formula & system & functional & remark & result \\
\hline
low quartz (SiO2) & As–O defect pair (As_{Si}–O_{i}), defect charge of +1 & r2SCAN & - & atoms-in-molecules (AIM) charge of one silicon atom 3.2 Å from the defect's center 3.22 e; ⟨q_Bader⟩ over 2 O atoms at 3.3 Å from the defect centre -1.61 e; atoms-in-molecules (AIM) charge of one silicon atom 3.3 Å from the defect's center 3.23 e; atoms-in-molecules (AIM) charge of one silicon atom 3.5 Å from the defect's center 3.23 e; ⟨q_Bader⟩ over 2 O atoms at 3.6 Å from the defect centre -1.62 e; atoms-in-molecules (AIM) charge of one oxygen atom 3.8 Å from the defect's center -1.61 e \\
bare Si(100) p(2×2) surface with tilted dimers & surface Si atom (bonded to 3 Si, and to F of the adsorbate; 0.3 Å below the adsorbate-free surface's top heavy atom; one of 2 alike) beside reacted octafluorocyclobutane (split into C4F6 (with no bond to the surface) and 2 × F (on Si)), at a coverage of 0.85/nm² & r2SCAN on r2SCAN+rVV10 geometries & other products may be lower & Bader effective charge of silicon in the ground state 0.73 e; Bader atomic charge q(Si) in the core-hole final state, hole charge counted -0.26 e; spread of the Si 2p3/2 initial-state shifts across like atoms (highest minus lowest) 0.32 eV \\